Computed values

GGA-PBEsol predicts that NaSr2AgCl6 in R3 has a B$_{0}$ of 28 GPa. GGA-PBEsol predicts that rhombohedral CdLuAsS in R3m has a B$_{0}$ of 52 GPa. PET-OMAD-S (machine-learned potential) predicts that marcasite FeTe2 in Pnnm has a B$_{0}$ of 103 GPa. PET-MAD-S 1.6 (machine-learned potential) gives rhombohedral K$_{2}$PbHgCl$_{6}$ in R3 a B$_{0}$ of 27 GPa.